Computed values

(V_N + 2H) defect near the interface of Si$_{3}$N$_{4}$ on the polar surfaces of GaN, 6.0 Å into the GaN from its (000$\bar{1}$) nitrogen-face interface with Si$_{3}$N$_{4}$ (interface 2) / HSE06 (remark: one site in one model; one charge is only metastable; this method missed its lab check) / E$_{t}$ − E$_{v}$ (+1/0), GaN 3.36 eV